## tetragonal TiIrNiZn (space group I4̄m2, no. 119)
SevenNet-l3i5 (machine-learned potential) results
E_f: -0.6 eV/atom

## orthorhombic PbGe₃Si (space group Imm2, no. 44)
HSE06 results
mean density of states in a window of roughly ±0.2 eV centred on EF: 0.022 states/eV per atom

## orthorhombic Sr₂Pt₂Si₅Ge (space group Amm2, no. 38)
HSEsol results
mean density of states in a window of roughly ±0.4 eV centred on EF: 0.246 states/eV per atom
ΔH_mix relative to SrPtGe₃ (I4mm) and SrPtSi₃ (I4mm): -0.309 meV/atom

## trigonal Hf₃TaAl₂C₂ (space group P3m1, no. 156)
r²SCAN+SOC results
mean density of states in a window of roughly ±0.2 eV centred on EF: 0.312 states/eV per atom

## tetragonal CaY₂SnC (space group P4/mmm, no. 123)
rSCAN results
mean density of states in a window of roughly ±0.2 eV centred on EF: 0.102 states/eV per atom

## hexagonal gadolinium(III) oxide, (101̄0) plane strained biaxially by -3.6%
HISS results
highest spin magnetic moment among all atomic sites: 6.917 μB
elastic strain energy: 18.12 meV/atom
mean in-plane normal stress in the tension-positive convention: -5.866 GPa

## dreyerite (bismuth orthovanadate), (001) plane strained biaxially by -0.8%
HSE06 results
computed minimum direct band gap: 3.657 eV

## 2H-zinc monoselenide, +0.5% [112̄0] uniaxial strain
PBEsol results
remark: doubtful
ε(0): 10
measured: unstrained ZnSe (zincblende, F-43m): static permittivity 9.2

## tetragonal ZrTa₂Ru (space group P4mm, no. 99)
PBEsol results
wavenumber of the lowest-lying optical phonon at the Brillouin zone centre (negative if imaginary): 119.5 cm⁻¹
phonon-limited basal-plane resistivity at 300 K: 12.15 micro-ohm cm
ρc (phonon-limited, 300 K): 19.54 micro-ohm cm
λe-ph: 0.428
electron MFP at 300 K: 6.829 nm

## monoclinic TaV₅N₃ (space group Cm, no. 8)
r2SCAN results
mean interatomic distance between tantalum and its 3 nearest neighbouring atoms: 2.090 Å
mean interatomic distance between vanadium and its 3 nearest neighbouring atoms: 2.002 Å

## WIn2BiO8 (space group Cmmm)
PBEsol results
wavenumber of the lowest-lying optical phonon at the Brillouin zone centre (negative if imaginary): 42.07 cm⁻¹

## Ge3Si3C2 (space group Cm)
PBEsol results
wavenumber of the lowest-lying optical phonon at the Brillouin zone centre (negative if imaginary): 72.61 cm⁻¹

## ilmenite-type sodium metaniobate (space group R3̄, no. 148), (0001) plane strained biaxially by +2%
PBEsol results
remark: without LO-TO splitting
maximum zone-center phonon frequency (no LO-TO splitting): 760 cm⁻¹

## tetragonal IrNiCu (space group I4mm, no. 107)
SevenNet-0 (machine-learned potential) results
elastic stiffness coefficient c44: 92.23 GPa
Poisson's ratio νH in the Hill approximation: 0.376
longitudinal sound velocity vl (polycrystalline): 5.050 km/s
speed of sound (shear waves, polycrystal): 2.250 km/s
Debye temperature ΘD from the average sound velocity: 326.9 K

## tetragonal MoPt₃Zn₂ (space group P4/mmm, no. 123)
r²SCAN+D3(BJ)-ATM results
volume per atom: 14 Å^3/atom

## rock-salt titanium(IV) carbide (space group Fm3̄m, no. 225), +1% [111] uniaxial strain
GFN1-xTB (tight binding) results
elastic strain energy: 1.123 meV/atom
tension-positive uniaxial stress: 3.515 GPa